At the r²SCAN level, 193Ir Mössbauer spectroscopy of Y3IrCu3 (#12) shows an Ir isomer shift δ (vs. Ir metal) of 1.98 mm/s. At the r2SCAN+U level, MgAm6WO12 (#148) shows a distance between the nearest tungsten and oxygen atoms of 2.01 angstrom, a distance between the nearest magnesium and oxygen atoms of 2.12 angstrom and a distance between the nearest americium and oxygen atoms of 2.30 angstrom. According to r²SCAN, Hf2NbC2 (#15) has an absorptive part of the interband relative permittivity at 0.5 eV of 47, an absorptive part of the interband relative permittivity at 0.75 eV of 29, an absorptive part of the interband relative permittivity at 1 eV of 22, an absorptive part of the interband relative permittivity at 1.25 eV of 18, an absorptive part of the interband relative permittivity at 1.5 eV of 17 and an absorptive part of the interband relative permittivity at 2 eV of 14. According to r²SCAN, Ni5PtSn2 (I4/mmm) has a R at λ = 450 nm of 52 %, a R at λ = 550 nm of 65 %, a R at λ = 633 nm of 68 % and a R at λ = 650 nm of 68 %. At the r²SCAN level, Ti12In3Bi (#47) shows a saturation magnetization of 0.53 T and a spin polarization ratio at the Fermi level of 31 %. According to r²SCAN, ScFeRuP2 (I-4m2) has a R at λ = 450 nm of 45 %, a R at λ = 550 nm of 42 %, a R at λ = 633 nm of 42 % and a R at λ = 650 nm of 45 %. According to r2SCAN+rVV10, C5H3Ag2N2O5V (#2) has a m* of holes at 34° from the normal to (100) of 15 m₀ and a hole eff. mass (22° from [110]) of 30 m₀. At the r²SCAN level, La2NiCuZn4 (Amm2) shows an absorptive part of the interband relative permittivity at 0.5 eV of 63, an absorptive part of the interband relative permittivity at 0.75 eV of 47, an absorptive part of the interband relative permittivity at 1 eV of 34, an absorptive part of the interband relative permittivity at 1.25 eV of 28, an absorptive part of the interband relative permittivity at 1.5 eV of 24 and an absorptive part of the interband relative permittivity at 2 eV of 28.